gaseous CHF2OCH3⁺, doublet, cation of: difluoromethyl methyl ether | ωB97X-D3(BJ) | Hirshfeld Nα − Nβ for the CH group 0.01 | Hirshfeld atomic spin population of each F 0.01
wurtzite GaN (10-10) slab model (space group P63mc, 6 cation layers, no substrate), 2×1 cell, with 3 HF taken up on each face per 33 Å² cell | LDA on r2SCAN+rVV10 geometries (remark: not checked against measurements; some molecules are loosely bound and turn easily; sensitive to the arrangement of H) | absolute vacuum-level difference between the two surfaces 0.00 eV
aqueous [Zn(C6H4NO2)(H2O)4]⁺, octahedral, singlet, ligand bound by 1 carboxyl O and 1 ring N; ligand, in any protonation state: picolinate | ωB97M-V/SMD//B3LYP-D4 with 12 explicit outer waters | total IAO charge on the outer water molecules 0.28 e
a-Ta2O5 functionalized with OH at 4.7 groups/nm², surface Ta atom (bonded to 5 O; 3.6 Å below the surface's top heavy atom; one of 4 alike) | r2SCAN+rVV10 (remark: one small patch, and a learned potential made the glass; the surface is metastable, as it has a lower form) | shortest Ta–O bond 1.80 Å | longest Ta–O bond length 2.05 Å